Computed values

Ca2Au2Bi intermetallic in Cmmm, no. 65 by r2SCAN+rVV10 → density 9.14 g/cm³, energy above competing phases 0 meV/atom, cohesive energy 3.76 eV/atom, states at Fermi level 0.24 per eV per atom
Pt7Ag intermetallic in Fm-3m, no. 225 by r2SCAN → density 19.84 g/cm³, energy above competing phases 6 meV/atom, cohesive energy 5.34 eV/atom, states at Fermi level 1.24 per eV per atom
Sr2Sn intermetallic in Pnma, no. 62 by r2SCAN → density 4.25 g/cm³, energy above competing phases -65 meV/atom, cohesive energy 3.04 eV/atom [observed: density 4.29 g/cm³ (NiSiTi type, X-ray diffraction)]
Li2RhO3 (lithium rhodium oxide) in C2/m, no. 12 by r2SCAN → density 5.16 g/cm³, energy above competing phases -10 meV/atom, cohesive energy 4.43 eV/atom, states at Fermi level 0.35 per eV per atom